[RPBE//r²SCAN+rVV10] Si(100) 2×1 with both atoms of every dimer bearing one H, and F in place of 1.7 H per nm², removal of one surface atom as SiF2(g), 1.18 nm² cell (remark: not checked against measurements; an upper bound): lowest-energy removal cost among the sites examined, any ligands taken off the surface = 4.50 eV
[HSE06-D3(BJ)//r²SCAN+rVV10 with a CCSD(T) cluster correction] single-silanol-terminated (101) surface of α-cristobalite SiO2 with a hydroxyl density of 4.9 nm⁻², etch step (*O)3Si(CH3) + HF(g) → (*O)2SiF(CH3) + *OH (HF breaking the Si-O back bond), 1.63 nm² cell (remark: r2SCAN+rVV10 missed its lab check on barriers): activation energy from the adsorbed state = 1.73 eV, energy of the transition state with respect to the infinitely separated reactants = 1.16 eV, energy barrier for the reverse reaction = 0.55 eV